DFT results

Compound & Symmetry & System & Functional & Remark & Result \\
\hline
Ba-Mn-Al-In compound Ba$_2$Mn$_2$AlIn$_5$ & I4/mmm & - & PBEsol & not the ground state & bulk elastic modulus 55 GPa \\
magnesium lead selenide (MgPb$_2$Se$_3$) & P-3m1 & (10-10) surface plane, 3.6 Å film & SG4 & - & electron affinity (EA) 3.73 eV \\